Computed values

When NiCo₃O₈ (No. 166) is calculated with r2SCAN+rVV10, the formation energy is -1.01 eV/atom.
When MgCu2SnSe4 (P-42m) is calculated with r2SCAN+SOC (remark: doubtful: it includes the strain energy of another functional's geometry), the formation energy is -0.61 eV/atom.
When RuFeIr4 (Pmmm) is calculated with MACE-MPA-0 (machine-learned potential), the formation energy is -0.03 eV/atom.
When VNbO₅ (No. 62) is calculated with vdW-DF-C09 (remark: doubtful: it includes the strain energy of another functional's geometry), the formation energy is -2.70 eV/atom.
We ran r2SCAN+D3(BJ) on V₃WSe₈ (No. 8) (remark: doubtful: it includes the strain energy of another functional's geometry) and found that its formation energy is -0.77 eV/atom.
We ran DFT (PBEsol) on SnIn₅ (No. 155) and found that its formation energy is 0.01 eV/atom.
When Ni₂PtTe₃Se₃ (No. 146) is calculated with rev-vdW-DF2, the formation energy is -0.30 eV/atom.
We ran HSE06 hybrid DFT on Ru₆Mn₃Cr₂Nb (No. 12) (remark: doubtful: it includes the strain energy of another functional's geometry) and found that its formation energy is -0.03 eV/atom.